Calculations on the GeSc2SeTe3(100) surface (space group Imm2, No. 44) (slab thickness = 14.5 Å) with PBE yield an EA of 4.24 eV.
Calculations on a (100) film of BaAl4 (about 9 Å thick) with r²SCAN+D3(BJ) yield a work function Φ of 3.52 eV.